First-principles data

Q: What does vdW-DF-cx give for Ni3C [Pnma] (remark: doubtful: it includes the strain energy of another functional's geometry)?
A: The total energy with respect to the R-3c structure is 11.48 meV atom⁻¹.

Task: estimate the CHGNet 0.3.0 (machine-learned potential) result for Sc2O3 [P-3m1].
Answer: total energy with respect to the R-3c structure 96.90 meV atom⁻¹